{"formula": "Ge2H3ICl2", "sg": "No. 1", "xc": "rev-vdW-DF2", "magnitude of the lattice energy [kJ mol⁻¹]": 79.6}